At the SevenNet-0 (machine-learned potential) level, Sc6Sn2O (Fm-3m) shows an atomic volume of 20.1 Å³ per atom.
At the DFT-HSE06 level, CaHOBr (P63mc) shows an atomic volume of 17.6 Å³ per atom.
According to DFT-r2SCAN, Mg4Zn3HgAs4 (P1) has an atomic volume of 21.0 Å³ per atom.
At the MACE-MPA-0 (machine-learned potential) level, Pb2AlNbO6 (Pmm2) shows an atomic volume of 13.0 Å³ per atom.